Computed values

In2SnTeO8 (Cmmm) by MACE-MPA-0+D3(BJ) (machine-learned potential) => VRH shear modulus G 68.00 GPa, Young's modulus E in the Hill approximation 178.9 GPa, VRH Poisson's ratio 0.315, longitudinal sound velocity v$_{l}$ (polycrystalline) 6.183 km s⁻¹, transverse sound velocity v$_{t}$ of the polycrystalline aggregate 3.212 km s⁻¹, Debye temperature from elastic wave velocities 458.9 K
TaAu$_{4}$ (I4/m) by PET-OMat-S (machine-learned potential) => VRH shear modulus G 29.97 GPa, Young's modulus E in the Hill approximation 84.60 GPa, stiffness matrix element C11 196.1 GPa, stiffness matrix element C12 146.4 GPa, stiffness matrix element C13 145.1 GPa, stiffness matrix element C33 171.6 GPa
LaCuSi$_{3}$ (I4mm) by PET-MAD-S 1.6 (machine-learned potential) => VRH shear modulus G 42.56 GPa, Young's modulus E in the Hill approximation 111.9 GPa, stiffness matrix element C11 136.0 GPa, stiffness matrix element C12 72.11 GPa, stiffness matrix element C13 84.13 GPa, stiffness matrix element C33 160.1 GPa
Ge2Sn2Si3C (Amm2) by PET-MAD-S 1.6 (machine-learned potential) => VRH shear modulus G 42.72 GPa, Young's modulus E in the Hill approximation 107.8 GPa, maximum phonon frequency at Γ (simulation cell) 551.9 cm⁻¹, VRH Poisson's ratio 0.261, empirical-model Hv 6.451 GPa, longitudinal sound velocity v$_{l}$ (polycrystalline) 5.339 km s⁻¹
RbAg2YCl6 (R-3) by SevenNet-l3i5 (machine-learned potential) => VRH shear modulus G 3.84 GPa, Young's modulus E in the Hill approximation 10.48 GPa, stiffness matrix element C11 24.36 GPa, stiffness matrix element C12 14.92 GPa, stiffness matrix element C13 7.94 GPa, stiffness matrix element C33 14.92 GPa
TiMo3B4 (Pmm2) by PET-OMAD-S (machine-learned potential) => VRH shear modulus G 180.5 GPa, Young's modulus E in the Hill approximation 440.9 GPa, VRH Poisson's ratio 0.221, longitudinal sound velocity v$_{l}$ (polycrystalline) 8.055 km s⁻¹, transverse sound velocity v$_{t}$ of the polycrystalline aggregate 4.821 km s⁻¹, Debye temperature from elastic wave velocities 734.1 K
Ag$_{2}$HgSiS$_{3}$Te (Cm) by MACE-MPA-0 (machine-learned potential) => VRH shear modulus G 12.17 GPa, Young's modulus E in the Hill approximation 32.98 GPa, VRH Poisson's ratio 0.355, longitudinal sound velocity v$_{l}$ (polycrystalline) 3.148 km s⁻¹, transverse sound velocity v$_{t}$ of the polycrystalline aggregate 1.492 km s⁻¹, Debye temperature from elastic wave velocities 170.1 K
Nb$_{7}$Au (P4/mmm) by MACE-MPA-0 (machine-learned potential) => VRH shear modulus G 45.60 GPa, Young's modulus E in the Hill approximation 126.1 GPa, stiffness matrix element C11 253.5 GPa, stiffness matrix element C12 141.8 GPa, stiffness matrix element C13 140.3 GPa, stiffness matrix element C33 257.1 GPa
BaLaCu$_{4}$ (P6/mmm) by PBEsol => VRH shear modulus G 16.84 GPa, Young's modulus E in the Hill approximation 45.93 GPa, stiffness matrix element C11 85.50 GPa, stiffness matrix element C12 53.25 GPa, stiffness matrix element C13 43.36 GPa, stiffness matrix element C33 64.64 GPa
ZrIrP (F-43m) by PET-OMAD-S (machine-learned potential) => VRH shear modulus G 51.30 GPa, Young's modulus E in the Hill approximation 142.6 GPa, stiffness matrix element C11 269.0 GPa, stiffness matrix element C12 190.1 GPa, stiffness matrix element C44 61.15 GPa, VRH Poisson's ratio 0.390
silver bromide (AgBr) (F-43m) by PBEsol => VRH shear modulus G 4.00 GPa, Young's modulus E in the Hill approximation 11.57 GPa, stiffness matrix element C11 39.31 GPa, stiffness matrix element C12 35.38 GPa, stiffness matrix element C44 6.40 GPa, maximum phonon frequency at Γ (simulation cell) 141.2 cm⁻¹ [measured: AgBr (Fm-3m): shear modulus 8.8 GPa, Young's modulus 24.7 GPa]
SnPbSi$_{2}$CGe$_{3}$ (Cm) by PET-OMAD-S (machine-learned potential) => VRH shear modulus G 32.76 GPa, Young's modulus E in the Hill approximation 84.94 GPa, maximum phonon frequency at Γ (simulation cell) 664.6 cm⁻¹, mixing enthalpy with respect to Cm Sn$_{2}$Si$_{2}$CGe$_{3}$ and Cm Pb$_{2}$Si$_{2}$CGe$_{3}$ 10.70 meV per atom, VRH Poisson's ratio 0.296, longitudinal sound velocity v$_{l}$ (polycrystalline) 4.413 km s⁻¹
Sn8S3Se4Te (R3m) by PET-MAD-S 1.6 (machine-learned potential) => VRH shear modulus G 16.21 GPa, Young's modulus E in the Hill approximation 41.02 GPa, stiffness matrix element C11 71.85 GPa, stiffness matrix element C12 23.13 GPa, stiffness matrix element C13 23.57 GPa, stiffness matrix element C33 24.01 GPa
Mg$_{4}$Au$_{4}$GaHg$_{3}$ (P-43m) by MACE-MPA-0 (machine-learned potential) => VRH shear modulus G 4.55 GPa, Young's modulus E in the Hill approximation 13.27 GPa, stiffness matrix element C11 57.96 GPa, stiffness matrix element C12 48.69 GPa, stiffness matrix element C44 4.50 GPa, VRH Poisson's ratio 0.457
CsCdInBr$_{2}$Cl$_{4}$ (C2) by PBEsol => VRH shear modulus G 5.19 GPa, Young's modulus E in the Hill approximation 13.97 GPa, VRH Poisson's ratio 0.346, longitudinal sound velocity v$_{l}$ (polycrystalline) 2.501 km s⁻¹, transverse sound velocity v$_{t}$ of the polycrystalline aggregate 1.212 km s⁻¹
Zr$_{3}$Pt (Pm-3n) by EAM (force field) => VRH shear modulus G 17.63 GPa, Young's modulus E in the Hill approximation 50.27 GPa, stiffness matrix element C11 204.4 GPa, stiffness matrix element C12 67.98 GPa, stiffness matrix element C44 3.60 GPa, VRH Poisson's ratio 0.426
CrAg$_{3}$S$_{4}$ (P-43m) by PET-OMat-S (machine-learned potential) => VRH shear modulus G 8.28 GPa, Young's modulus E in the Hill approximation 22.02 GPa, stiffness matrix element C11 39.37 GPa, stiffness matrix element C12 12.76 GPa, stiffness matrix element C44 5.96 GPa, VRH Poisson's ratio 0.330
Fr$_{2}$CaZnI$_{6}$ (P-3m1) by PET-MAD-S 1.6 (machine-learned potential) => VRH shear modulus G 6.54 GPa, Young's modulus E in the Hill approximation 16.41 GPa, stiffness matrix element C11 24.99 GPa, stiffness matrix element C12 7.59 GPa, stiffness matrix element C13 2.83 GPa, stiffness matrix element C33 23.93 GPa
Hf$_{2}$P$_{2}$TeSe (Imm2) by BEEF-vdW => VRH shear modulus G 73.53 GPa, Young's modulus E in the Hill approximation 177.9 GPa, VRH Poisson's ratio 0.210, longitudinal sound velocity v$_{l}$ (polycrystalline) 4.836 km s⁻¹, transverse sound velocity v$_{t}$ of the polycrystalline aggregate 2.930 km s⁻¹, Debye temperature from elastic wave velocities 353.9 K
RbZnAlBr$_{6}$ (P312) by PET-OMAD-S (machine-learned potential) => VRH shear modulus G 7.46 GPa, Young's modulus E in the Hill approximation 19.54 GPa, stiffness matrix element C11 37.81 GPa, stiffness matrix element C12 16.15 GPa, stiffness matrix element C13 10.57 GPa, stiffness matrix element C33 17.73 GPa
cubic double perovskite strontium aluminum tantalate, at 2.5 GPa by PBEsol => VRH shear modulus G 119.7 GPa, Young's modulus E in the Hill approximation 298.0 GPa, stiffness matrix element C11 344.0 GPa, stiffness matrix element C12 119.9 GPa, stiffness matrix element C44 125.1 GPa
FrLaO$_{2}$ (P6$_{3}$/mmc) by PET-MAD-S 1.6 (machine-learned potential) => VRH shear modulus G 30.84 GPa, Young's modulus E in the Hill approximation 81.36 GPa, stiffness matrix element C11 148.7 GPa, stiffness matrix element C12 61.88 GPa, stiffness matrix element C13 37.28 GPa, stiffness matrix element C33 115.2 GPa
tetragonal Fe6AlGaSi4 (I4/mmm) by PET-OMat-S (machine-learned potential) => VRH shear modulus G 117.5 GPa, Young's modulus E in the Hill approximation 297.3 GPa, maximum phonon frequency at Γ (simulation cell) 423.0 cm⁻¹, mixing enthalpy with respect to P4/mmm Fe$_{3}$AlSi$_{2}$ and P4/mmm Fe$_{3}$GaSi$_{2}$ -0.906 meV per atom, VRH Poisson's ratio 0.265, longitudinal sound velocity v$_{l}$ (polycrystalline) 7.297 km s⁻¹
beta1-Cu$_{3}$Al by PET-OMAD-S (machine-learned potential) => VRH shear modulus G 36.39 GPa, Young's modulus E in the Hill approximation 100.0 GPa, stiffness matrix element C11 137.2 GPa, stiffness matrix element C12 130.9 GPa, stiffness matrix element C44 106.6 GPa, VRH Poisson's ratio 0.375 [measured: Cu3Al (bcc, Im-3m): Young's modulus 81.4 GPa (polycrystal, 873 K)]
Ba$_{2}$SrMoO$_{6}$ (Fm-3m) by PET-MAD-S 1.6+D3(BJ) (machine-learned potential) => VRH shear modulus G 361.1 GPa, Young's modulus E in the Hill approximation 277.3 GPa, stiffness matrix element C11 494.6 GPa, stiffness matrix element C12 -185.2 GPa, stiffness matrix element C44 376.0 GPa, VRH Poisson's ratio -0.616
SrGaAs (P3m1) by PET-OMAD-S (machine-learned potential) => VRH shear modulus G 22.02 GPa, Young's modulus E in the Hill approximation 56.43 GPa, stiffness matrix element C11 79.64 GPa, stiffness matrix element C12 27.60 GPa, stiffness matrix element C13 32.34 GPa, stiffness matrix element C33 50.58 GPa
Cu$_{4}$Zn$_{2}$Al (I4/mmm) by MACE-MPA-0 (machine-learned potential) => VRH shear modulus G 32.42 GPa, Young's modulus E in the Hill approximation 87.49 GPa, stiffness matrix element C11 154.6 GPa, stiffness matrix element C12 40.81 GPa, stiffness matrix element C13 90.89 GPa, stiffness matrix element C33 118.9 GPa
Cd3Nb2O8 (C2/m) by MACE-MPA-0 (machine-learned potential) => VRH shear modulus G 29.68 GPa, Young's modulus E in the Hill approximation 79.50 GPa, VRH Poisson's ratio 0.340, longitudinal sound velocity v$_{l}$ (polycrystalline) 4.722 km s⁻¹, transverse sound velocity v$_{t}$ of the polycrystalline aggregate 2.327 km s⁻¹, Debye temperature from elastic wave velocities 314.2 K
Pb$_{7}$SSe$_{5}$Te (R3m) by PBEsol => VRH shear modulus G 29.84 GPa, Young's modulus E in the Hill approximation 75.41 GPa, stiffness matrix element C11 91.35 GPa, stiffness matrix element C12 26.98 GPa, stiffness matrix element C13 41.53 GPa
Pb$_{2}$CdSSe$_{2}$ (P-3m1) by PET-OMat-S (machine-learned potential) => VRH shear modulus G 19.61 GPa, Young's modulus E in the Hill approximation 52.24 GPa, stiffness matrix element C11 75.35 GPa, stiffness matrix element C12 40.68 GPa, stiffness matrix element C13 40.22 GPa, stiffness matrix element C33 74.47 GPa
KLiAl$_{2}$Si$_{2}$ (P4mm) by MACE-MPA-0 (machine-learned potential) => VRH shear modulus G 10.92 GPa, Young's modulus E in the Hill approximation 28.23 GPa, stiffness matrix element C11 53.68 GPa, stiffness matrix element C12 14.33 GPa, stiffness matrix element C13 10.83 GPa, stiffness matrix element C33 31.99 GPa
Cs$_{4}$Cu$_{2}$AuAg (Pmm2) by MACE-MPA-0 (machine-learned potential) => VRH shear modulus G 5.60 GPa, Young's modulus E in the Hill approximation 14.46 GPa, maximum phonon frequency at Γ (simulation cell) 169.8 cm⁻¹, VRH Poisson's ratio 0.290, longitudinal sound velocity v$_{l}$ (polycrystalline) 2.021 km s⁻¹, transverse sound velocity v$_{t}$ of the polycrystalline aggregate 1.099 km s⁻¹